First-principles data

formula	space group	case	method	remark	result
tetragonal Fr₄O₅Te	I4	point defect Nb_Te, 1 in 4	r²SCAN+D3(BJ)-ATM	doubtful: the cell's symmetry or starting geometry may have kept it from a lower structure	theoretical widest band gap in the vicinity of the Fermi level 1.796 eV; theoretical gap between the highest occupied and lowest unoccupied levels 0.401 eV
Sr2Zn2As3	C2/m	Ag substituting for Zn (site 1 of 2), 1 in 12	r2SCAN	-	theoretical widest band gap in the vicinity of the Fermi level 0.409 eV; theoretical gap between the highest occupied and lowest unoccupied levels 0.000 eV
rhombohedral intermetallic Ta₂W₅(0001)	R3̄m	12.9 Å film	r²SCAN+SOC	-	density of states N(E) averaged over approximately E_F ± 0.2 eV 0.608 states/eV per atom
BeZnS2	Pmn21	(010) surface, 14.5 Å film	WC	-	theoretical minimum direct band gap 2.872 eV